Calculated properties

optB88-vdW predicts that Ru2Rh (Cmcm) has a density of states within about 0.2 eV of the Fermi level of 0.822 states/eV per atom. GGA-PBEsol gives RuB2-type osmium diboride a density of states within about 0.2 eV of the Fermi level of 0.207 states/eV per atom. GGA-PBE predicts that the (001) facet of β-nickel monohydride (7.3 Å film) (remark: doubtful) has a density of states within about 0.2 eV of the Fermi level of 0.529 states/eV per atom. GGA-PBEsol predicts that the (10-10) facet of hexagonal dipalladium silicide (16.7 Å film) has a density of states within about 0.2 eV of the Fermi level of 0.213 states/eV per atom.